DFT results

## monoclinic HfO2 (P21/c), interstitial Ag, charge 0, spin 1/2, about C1 symmetry, nucleus: O with 4 Hf at 2.06 to 2.38 Å and 1 Ag at 2.32 Å, 2.32 Å from the atom with the most spin
r²SCAN on HSE06 geometries results
remark: this charge is never the stable one; in a test radical the isotropic part was over 25% off the all-electron value
isotropic hyperfine parameter a for ¹⁷O: -48.2 MHz
¹⁷O anisotropic hfi parameter (A∥ − a)/2: -8.96 MHz